Simulation summary

zinc substituting for indium together with added hydrogen near the amorphous HfO2/amorphous In2O3 interface, at a depth of 3.1 Å in amorphous In2O3 from interface 1
functional: TASK
remark: one site in one model; shallow levels aren't counted; its depth differs with its charge
energetically favored charge state with the Fermi level at the top of the valence band of amorphous In2O3: 2 e
stable charge state with the Fermi level at the conduction band minimum of a-In2O3: 0.00 e